First-principles data

When Rh3Ga [No. 44] is calculated with r²SCAN, the ε_2 at 0.5 eV excluding the intraband (Drude) term is 112, the ε_2 at 0.75 eV excluding the intraband (Drude) term is 79, the ε_2 at 1 eV excluding the intraband (Drude) term is 62, the ε_2 at 1.25 eV excluding the intraband (Drude) term is 53, the ε_2 at 1.5 eV excluding the intraband (Drude) term is 42 and the ε_2 at 2 eV excluding the intraband (Drude) term is 29. When RbCuPdS5 [No. 11] is calculated with r²SCAN, the magnitude of C_Q(Cu) is 12.8 MHz and the max. NQR freq. (Cu) is 6.41 MHz.